{"compound": "Cd₄PbS₅", "space_group": "I4/mmm", "method": "r2SCAN", "remark": "without LO-TO splitting", "highest phonon wavenumber at q = 0 (without LO–TO splitting) [cm-1]": 278}
{"compound": "CaIrPd", "space_group": "Imma", "method": "r2SCAN", "atomic volume [Å^3/atom]": 18}